Computed values

[DFT (r2SCAN)] CsNa2Gd2(BO3)(PO4)2 (Cmcm): computed smallest direct gap = 5.07 eV
[r2SCAN+U] Bi2MnCrO6 (P1): size of the spin moment per manganese atom with spin-orbit interaction included = 3.36 Bohr magnetons, size of the spin moment per chromium atom with spin-orbit interaction included = 2.42 Bohr magnetons, total spin magnetic moment with spin-orbit coupling = 6.99 μB per formula unit